With r²SCAN+rVV10, we obtain for monoclinic Sr3InO [C2/m] a formation energy of -1.37 eV/atom.
With r²SCAN+rVV10, we obtain for LiAg2VSe4 [I-42m] a formation energy of -0.57 eV/atom.
With DFT-r2SCAN, we obtain for Ti6CrRu5 [Immm] a formation energy of -0.68 eV/atom.
Calculations on orthorhombic Sr3Zn8 [Immm] with DFT-r2SCAN yield a formation energy of -0.24 eV/atom.
Calculations on orthorhombic Fe3Pd4Pt [Pmma] with DFT-r2SCAN yield a formation energy of -0.15 eV/atom.
With DFT-r2SCAN, we obtain for triclinic Cu13Ge2 [P-1] a formation energy of 0.02 eV/atom.
Calculations on Li2WO4-IV [C2/c] with DFT-r2SCAN yield a formation energy of -2.42 eV/atom. Measurements on Li2WO4 (R-3) find a formation enthalpy of -1603 kJ/mol.
Calculations on tetragonal Pt3AuZn4 [P4/mmm] with DFT-r2SCAN yield a formation energy of -0.53 eV/atom.
Calculations on La2Rh3PdAs4 [P-4m2] with DFT-r2SCAN yield a formation energy of -1.05 eV/atom.
Calculations on orthorhombic TaMoTe4 [Pmn21] with r²SCAN+rVV10 yield a formation energy of -0.36 eV/atom.
With DFT-r2SCAN, we obtain for BaMgPdAg [R3m] a formation energy of -0.43 eV/atom.
With DFT-r2SCAN, we obtain for monoclinic Ca3Pd4Ga7 [C2/m] a formation energy of -0.68 eV/atom.
Calculations on monoclinic Be3(AsO4)2·2H2O [C2/c] with DFT-r2SCAN yield a formation energy of -1.78 eV/atom.
Calculations on orthorhombic Cs2HgS2 [Pbam] with r²SCAN+rVV10 yield a formation energy of -1.05 eV/atom.
With DFT-r2SCAN, we obtain for La3Cu2Si4 [C2/m] a formation energy of -0.66 eV/atom.
With r²SCAN+rVV10, we obtain for orthorhombic Ac4CoBr5 [Immm] a formation energy of -1.55 eV/atom.